Computed values

- monoclinic hafnium dioxide (P21/c), Si-O pair (Si_Hf–O_i), charge -1, spin 1/2, about C1 symmetry, nucleus: Hf with 8 O at 2.06 to 2.37 Å, 2.16 Å from the atom with the most spin: r2SCAN on HSE06 geometries (remark: this charge is never the stable one; the isotropic part lacks core polarization) A_iso(¹⁷⁷Hf) -17.7 MHz, ¹⁷⁷Hf dipolar HFC A_dip (A∥ = A_iso + 2A_dip) -0.55 MHz